Calculated properties

Crystal, Space group, Case, Functional, Remark, Result
reaction RhCl3* → RhCl2* + Cl* on Al/Rh-terminated RhAl(110) precovered with 5.9 Cl per nm², -, 1.01 nm² cell, r2SCAN+rVV10//rev-vdW-DF2, the same calculation in rev-vdW-DF2 missed its lab check on clean surfaces' barriers; an adsorbed state may be short-lived; the saddle has no imaginary mode on a rigid slab, barrier height from the adsorbed reactant to the transition state 0.10 eV
amorphous GaZnO_x (Ga/Zn = 1/5), -, "Ga atom (bonded to 5 O; to 4 O without the defect; 3.83 Å from the defect) at an O vacancy with one H 2.5 Å away (charge -1; as H on metal; the missing O was bonded to 1 Ga and 3 Zn; the metals nearest to the vacant site are Ga at 1.6 Å, Zn at 1.6 Å, Zn at 1.7 Å, Zn at 2.5 Å and Ga at 3.2 Å)", LAK on r2SCAN geometries, "such values missed their lab check; a learned potential made the glass; metals trap two of the electrons, and in HSE06 such forms are almost never as stable as charge +1; the sign means little, as η is near 1", ⁷¹Ga QCC (C_Q) -6.5 MHz
H loss from CH3CHCHC* to give CH2CHCHC* and H* on the Si-terminated (210) facet of HfSi (axis convention b < c < a), -, -, rev-vdW-DF2, this method missed its lab check, barrier height from the adsorbed reactant to the transition state 0.86 eV
reaction Cu(P(CH3)3)(acac)* → Cu(acac)* + P(CH3)3* on Al-terminated θ-CuAl2(001) precovered with 2.7 CH3CH(CH2)CH3 per nm², -, "1.83 nm² cell, acac: acetylacetonate", harmonic transition-state theory on RPBE//rev-vdW-DF2, "the surface itself rearranges; a bond is so stretched that an adsorbate may be little more than its pieces; the layer rearranges into a higher form than its reference, and a lower one may exist; an adsorbed state may be short-lived; it may split as it lands; the saddle has no imaginary mode on a rigid slab; the search may have missed a lower arrangement of the layer; may be too fast, as any rise to the separated fragments isn't counted; further bonds break past the saddle", lg(k_fwd/s⁻¹) at 200 °C 0.4; lg(k_fwd/s⁻¹) at 300 °C 2.5; lg(k_fwd/s⁻¹) at 400 °C 3.9
a regular Si-Si bond with added 2 H near the interface of SiO2 on Si0.75Ge0.25(001) strained to Si, -, 1.6 Å into the Si0.75Ge0.25 from interface 1, DFT-HSE06, one site in one model; includes a wider rearrangement of the stack; its depth differs with its charge; not checked against measurements, defect passivation energy with a reservoir of H2 molecules and a mid-gap Fermi level in Si0.75Ge0.25 (negative for an exothermic reaction) 0.24 eV
clean (-111) face of ZrO2 in the monoclinic phase, -, "I atom (bonded to Hf, and to 2 Zr of the surface) of intact adsorbed HfI4, coverage 0.75 per nm²", HSE06 ΔSCF on r2SCAN+rVV10 geometries, not checked against measurements, I 3d5/2 binding energy shift relative to I bonded to Hf in gas-phase HfI4 -1.82 eV
pristine InP(110), -, "O atom (bonded to C, and to In of the surface) of intact adsorbed HCOOH, coverage 0.68 per nm²", r2SCAN ΔSCF on r2SCAN+rVV10 geometries, "its lab check passed, but had no case like this; less sure, as electrons probably drifted into a level that the hole pulls down", "E_B(O 1s) (adsorbate-free surface E_vac = 0, calibrated to one experimental line) 537.66 eV"
amorphous Zr2Al2O7, -, "reaction Zr-O + HCl → Zr-Cl + H-O of one molecule with one Zr-O bond, at one 2.32 Å bond picked as typical, with the attacked Zr bonded to 8 O, and the leaving O to 2 Al and 2 Zr at angles of 95°, 97° and 107° to the bond", PBE0-D3(BJ) on r2SCAN+rVV10 geometries, a learned potential made the glass; the molecule falls apart with no barrier; the attacked bond doesn't fully break, theoretical zone-center band gap of the reacted supercell 5.98 eV
Hf(NMe2)4 adsorbed on β-Si3N4(10-10) with 4.5 NH2 and 4.5 NH per nm², -, "coverage 0.76 per nm², intact", r2SCAN+rVV10, -, "slab deformation energy 0.82 eV; adsorbate preparation energy 1.44 eV; interaction energy (E_int) of the distorted fragments, adsorbate and surface -3.43 eV; nonlocal dispersion contribution to the adsorption energy -0.78 eV"
NNb, P-6m2, "vacancy-mediated Cd diffusion, on N's site, paired with a vacancy of N", optB86b-vdW on r2SCAN geometries, not checked against measurements; an upper bound; a structure wasn't relaxed in its final electronic state; activation energies built on it missed their lab check, "migration barrier within the (001) plane 2.79 eV; upper bound on the migration barrier for three-dimensional diffusion 4.19 eV; highest transition-state energy among the impurity hops, referenced to the ground-state impurity–vacancy complex 1.30 eV"
β-Ga2O3, -, "Ca–N complex (Ca_Ga–N_O), in its lowest form at each charge", DFT-HSE06, not checked against measurements, "V_rel (q = +3, E_F = VBM) 20.4 Å3; relaxation volume ΔV_rel of the +3 charge state, Fermi energy at the conduction band edge 42.6 Å3"
reaction 2 Ni(PF3)4(g) + 3/2 [AlCl3]2(g) + 9/2 H2(g) → Ni2Al3(s) + 8 PF3(g) + 9 HCl(g), -, -, r2SCAN+rVV10//rev-vdW-DF2, "this method missed its lab check, putting depositions too far uphill", "ΔE_el for the reaction 13.67 eV; free energy change of the reaction at 200 °C, 1 bar of each gas 6.42 eV; free energy change of the reaction at 300 °C, 1 bar of each gas 5.02 eV; free energy change of the reaction at 400 °C, 1 bar of each gas 3.66 eV"
gaseous BeF2, -, name: beryllium difluoride, G0W0@ωB97X-D3(BJ)//ωB97X-D3(BJ), -, "vertical ionization energy from occupied level 1 (counted from the HOMO, degenerate levels as one) 15.5 eV"
hydroxylated α-cristobalite SiO2(101) surface with a single-silanol density of 4.9 OH/nm², -, "etch step (*O)2SiF2 + HF(g) + NH3(g) → (*O)SiF3 + *OH + NH3(g) (HF breaking the Si-O back bond, with NH3 as the proton's relay; once the site has reacted with 1 HF), 1.63 nm² cell", r2SCAN+rVV10, this method missed its lab check on barriers; a higher saddle may lie on the way, "activation energy from the adsorbed state 0.70 eV; transition-state energy relative to the separated reactants -1.03 eV; reverse reaction barrier with an intermediate as the initial state 0.55 eV; effective activation energy E_a,eff (largest uphill climb from any state to a later one, desorption included) 1.30 eV"
chlorine-passivated Si(100)-2×1 surface with one chlorine atom on each dimer atom, -, "etch step (*Si)SiCl3 + H2O(g) → *SiH + SiCl3(OH)(g) (H2O breaking the last Si-Si back bond; once the site has reacted with 2 Cl2), 1.18 nm² cell", r2SCAN+rVV10, not checked against measurements; includes the strain of a crowded layer; may include the relief of strain in an etched pit, relative energy of the separated products (separated reactants = 0) -3.15 eV; reaction energy from separated reactants to adsorbed products -3.58 eV; energy required to desorb the volatile reaction product 0.43 eV
amorphous InGaO_x (In/Ga = 1/5), -, "O atom (bonded to 3 Ga; 3.23 Å from the defect) at interstitial H (charge -1; as a hydroxyl; nearest metals Ga at 2.6 Å, Ga at 2.6 Å, Ga at 2.7 Å, Ga at 2.8 Å and Ga at 3.0 Å)", DFT-r2SCAN, "not checked against measurements; a learned potential made the glass; metals trap two of the electrons, and in HSE06 such forms are almost never as stable as charge +1; includes a lasting rearrangement of the glass; without the cell's charged background, about 0.2 eV higher per unit of positive charge; with the core hole its sign may differ", "O 1s binding energy shift in the initial-state approximation, relative to the O mean in the pristine film 0.10 eV; initial-state O 1s core-level binding energy shift relative to the same atom in the defect-free structure 0.13 eV"
N vacancy with added 2 H near the interface of pseudomorphic Al0.25Ga0.75N on GaN(0001), -, "1.6 Å into the GaN from interface 1, the Ga face, (0001), of GaN against Al0.25Ga0.75N", DFT-HSE06, one site in one model; its depth differs with its charge; this method missed its lab check, "69Ga isotropic hyperfine interaction at the main spin-bearing atom, charge state +2 947.6 MHz"
P at the Σ13 (431) symmetric tilt grain boundary about [-111] in fcc Cu, -, one solute atom per 0.98 nm², DFT-r2SCAN, not checked against measurements, "surface segregation energy from a substitutional site in bulk Cu, solute at its most stable site on either fracture surface (negative if bound) -1.58 eV"
"aqueous conversion of [Ge(C4H4O6)(H2O)] (distorted trigonal pyramidal, singlet, ligand bound by 1 alcohol O and 1 carboxyl O, protonated at alcohol O and carboxyl O) to [Ge(C4H5O6)(OH)(H2O)] (seesaw, singlet, ligand bound by 1 alcohol OH and 1 carboxyl O, protonated at alcohol O, carboxyl O and coordinated alcohol O)", -, "balanced by liquid water; ligand, in any protonation state: L-tartrate", PBE0-D3(BJ)/SMD//B3LYP-D4 with no outer waters, not checked against measurements, standard free energy change ΔG° at 25 °C 27.0 kJ/mol
cubic diamond (C), -, "F interstitial defect (F_i), charge -1, no free-carrier scattering", PBEsol (partly with r2SCAN force constants) + T-matrix and Boltzmann transport, "the same calculation in r2SCAN missed its lab check on dopants that give free carriers; may not be converged in the phonon mesh; from a small supercell, whose images affect the defect strongly; rough, as an atom is too loosely held to be harmonic", "κ_lat(300 K) at a defect concentration of 1×10¹⁷ cm⁻³ 2300 W m⁻¹ K⁻¹; phonon thermal conductivity at 300 K and a defect density of 1 × 10¹⁸ cm⁻³ 2220 W m⁻¹ K⁻¹; κ_ph (T = 300 K, n_def = 1 × 10¹⁹ cm⁻³) 1770 W m⁻¹ K⁻¹; lattice contribution to the thermal conductivity at 300 K with 1 × 10²⁰ defects per cm³ 829 W m⁻¹ K⁻¹; lattice thermal conductivity κ_L (300 K, 1e21 defects/cm³) 239 W m⁻¹ K⁻¹"
amorphous InGaO_x (In/Ga = 1/2), -, "In atom (bonded to 6 O; 3.93 Å from the defect) at an O vacancy (charge 0; the missing O was bonded to 3 Ga; nearest metals Ga at 1.5 Å, In at 2.2 Å, Ga at 2.8 Å, Ga at 2.9 Å and Ga at 3.4 Å)", HSE06 on r2SCAN geometries, "such values missed their lab check, which had only other elements; a learned potential made the glass; the sign means little, as η is near 1", QCC C_Q for In-115 -147 MHz
fluorinated monoclinic ZrO2(-111) surface at a F coverage of 18.0 nm⁻², -, "reaction Zr* + 4 F* + 2 Zn(C2H5)2(g) → Zr vacancy + ZrF2(C2H5)2(g) + 2 ZnF(C2H5)(g) at a top Zr atom (originally bonded to 6 F; already out on the surface, 6.4 Å from its lattice site), in a rebuilt form of the surface, 1.33 nm² cell", rev-vdW-DF2//r2SCAN+rVV10, "r2SCAN+rVV10 missed its lab check on which materials etch; the surface has many rebuilt forms, and lower ones may exist; the surface is metastable, as it has a lower form", ΔE_rxn per atom removed (overall reaction) 4.38 eV
aqueous Si-Br scission on post-halogen-etch Si (Si(SiH3)3-Br cluster) with F⁻ as the attacking species, -, "2 further explicit waters, etchant at 1 mol/L, associative path", ωB97M-V/SMD//B3LYP-D4, "this method missed its lab check; rough, as its top isn't a saddle", "overall free-energy barrier ΔG‡ (25 °C, largest climb from the reactants or any earlier minimum) 26.1 kJ/mol; common logarithm of the transition-state theory (TST) rate per bond per second in 1 molar etchant at 25 °C 8.2"
"one Y atom on free-standing monolayer 1T-PtSe2 with two Se vacancies, one in each face and as close as they can be", -, at the transition state for passing through, r2SCAN+rVV10, -, sheet deformation energy 3.87 eV